{"compound": "HfTiO4", "space_group": "P-1", "system": "Hf 4f core level, reference: hafnium, in space group 194", "method": "DFT (r2SCAN)", "core-electron binding energy (CEBE) measured from the VB top [eV]": 14.15, "core-level shift [eV]": -0.05, "initial-state shift [eV]": -1.84, "screening contribution to ΔEB [eV]": 1.79}
{"compound": "CsC4O3N2H4I", "space_group": "P-1", "method": "DFT (r2SCAN)", "average second-order on-site IFC of Cs atoms [N/m]": 24, "average second-order on-site IFC of C atoms [N/m]": 872, "average second-order on-site IFC of O atoms [N/m]": 467, "average second-order on-site IFC of N atoms [N/m]": 802, "average second-order on-site IFC of H atoms [N/m]": 228, "average second-order on-site IFC of I atoms [N/m]": 24}
{"compound": "AgBiO2", "space_group": "P21/m", "system": "evaluated at temperature T = 300 K", "method": "r²SCAN+rVV10", "50% thermal conductivity accumulation frequency [1/cm]": 36, "90% thermal conductivity accumulation frequency [1/cm]": 213}
{"compound": "Ba2CrSbO6", "space_group": "Fm-3m", "method": "r²SCAN+U", "remark": "without LO-TO splitting", "top zone-centre optical mode [1/cm]": 744}
{"compound": "CrNbSe4S", "space_group": "P21/m", "system": "evaluated at temperature T = 600 K", "method": "r²SCAN+rVV10", "remark": "metallic, and in good metals electrons carry most of the heat; the lattice part leaves out scattering by electrons, so may be too high", "κL along a in a single 100 nm grain [W/(m K)]": 0.68, "lattice thermal conductivity κL of an individual 100 nm crystallite along the b axis [W/(m K)]": 4.8, "single-grain lattice thermal conductivity κl (c axis, 100 nm grain) [W/(m K)]": 1.4}
{"compound": "Ca3Gd4O9", "space_group": "R3", "method": "DFT (r2SCAN)", "per-axis rms displacement of Ca atoms from equilibrium at 298 K [Å]": 0.099, "per-axis rms displacement of Gd atoms from equilibrium at 298 K [Å]": 0.075, "per-axis rms displacement of O atoms from equilibrium at 298 K [Å]": 0.113}
{"compound": "Sr2NbO4", "space_group": "I4/mmm", "method": "DFT (r2SCAN)", "ΔEf [eV atom⁻¹]": -3.0}
{"compound": "ilmenite-type TiSnO3", "method": "r²SCAN + spin-orbit coupling", "intrinsic S at T = 900 K (DOS scattering model) [uV/K]": 662}
{"compound": "HgSnSe", "space_group": "P3m1", "method": "r²SCAN+rVV10", "per-axis rms displacement of Hg atoms from equilibrium at 0 K [Å]": 0.044, "per-axis rms displacement of Sn atoms from equilibrium at 0 K [Å]": 0.046, "per-axis rms displacement of Se atoms from equilibrium at 0 K [Å]": 0.051}
{"compound": "ZnTiF6", "space_group": "R-3", "system": "holes", "method": "r²SCAN + spin-orbit coupling", "Seebeck coefficient (1e+18 cm⁻³ doping, 600 K) [uV/K]": 860, "Seebeck coefficient (1e+19 cm⁻³ doping, 600 K) [uV/K]": 661, "Seebeck coefficient (1e+20 cm⁻³ doping, 600 K) [uV/K]": 463, "Seebeck coefficient (1e+21 cm⁻³ doping, 600 K) [uV/K]": 267}
{"compound": "Zr3Cu4Si4", "space_group": "Immm", "method": "DFT (r2SCAN)", "per-axis rms displacement of Zr atoms from equilibrium at 298 K [Å]": 0.069, "per-axis rms displacement of Cu atoms from equilibrium at 298 K [Å]": 0.085, "per-axis rms displacement of Si atoms from equilibrium at 298 K [Å]": 0.074}
{"compound": "beta-GaS", "space_group": "P63/mmc", "system": "CB electrons", "method": "PBEsol on HSE06 bands", "remark": "Along at least one direction, the mobility isn't converged; The power factor isn't converged with the carriers' mesh of wavevectors", "drift mobility μd at T = 300 K [cm²/(V s)]": 98, "weighted mobility (T = 300 K) [cm²/(V s)]": 190, "diffusivity at 300 K [cm²/s]": 2.5, "momentum relaxation time at 300 K [fs]": 29, "m*_cond(300 K) [m_e]": 0.52, "total density-of-states effective mass at 300 K [m_e]": 1.5}
{"compound": "Sr2ScWO6", "space_group": "R-3", "method": "r²SCAN+U and HSE06", "strongest IR peak position [1/cm]": 576, "integrated intensity of the strongest infrared absorption band [km/mol]": 2901, "total integrated IR intensity [km/mol]": 12663, "maximum polar LO phonon wavenumber [1/cm]": 733}
{"compound": "CaPdP2O7", "space_group": "Imma", "method": "DFT (r2SCAN)", "nearest-neighbour P–O distance [Å]": 1.48, "nearest-neighbour Pd–O distance [Å]": 2.03, "nearest-neighbour Ca–O distance [Å]": 2.28}
{"compound": "LaBiV2O8", "space_group": "I-4m2", "method": "DFT (r2SCAN)", "calculated bandgap [eV]": 3.5}
{"compound": "Ti(CO3)2", "space_group": "P21/c", "method": "DFT (r2SCAN)", "first moment of the normalized titanium partial phonon density of states [1/cm]": 306, "first moment of the normalized carbon partial phonon density of states [1/cm]": 993, "first moment of the normalized oxygen partial phonon density of states [1/cm]": 518}